DFT results

With r2SCAN, we obtain for ZnCu2SiTe3S (Pc) a mean distance from the Zn site to its 4 nearest neighbours of 2.602 Å.
Calculations on ZnBe2S3 (Cc) with HSE06 yield a mean distance from the Zn site to its 4 nearest neighbours of 2.321 Å.
With PBEsol, we obtain for Zn6S3SeTe2 (Cm) a mean distance from the Zn site to its 4 nearest neighbours of 2.449 Å.
Calculations on CsH3Zn2S2O10 (C2/m) with PBEsol yield a mean distance from the Zn site to its 4 nearest neighbours of 2.057 Å.
With r2SCAN, we obtain for MgZn2Hg2Te5 (Cm) a mean distance from the Zn site to its 4 nearest neighbours of 2.666 Å.
Calculations on Zn4HgS4Te (Cm) with r2SCAN yield a mean distance from the Zn site to its 4 nearest neighbours of 2.396 Å.
With r2SCAN, we obtain for ZnHg2S3 (Cc) a mean distance from the Zn site to its 4 nearest neighbours of 2.342 Å.
With HSE06, we obtain for CuZnAlSe3 (Cm) a mean distance from the Zn site to its 4 nearest neighbours of 2.467 Å.
Calculations on ZnHg3TeSe3 (Cm) with PBEsol yield a mean distance from the Zn site to its 4 nearest neighbours of 2.535 Å.
Calculations on Na2ZnSnSSe3 (Cm) with PBEsol yield a mean distance from the Zn site to its 4 nearest neighbours of 2.434 Å.
Calculations on ZnSnAs2 (Cm) with r2SCAN yield a mean distance from the Zn site to its 4 nearest neighbours of 2.477 Å.
Calculations on Zn6S2Se3Te (Pm) with r2SCAN yield a mean distance from the Zn site to its 4 nearest neighbours of 2.449 Å.